YScInN<sub>3</sub> (space group #156), (10-10)-plane biaxial strain: -0.8% by PBE0 → calculated smallest direct gap 3.888 eV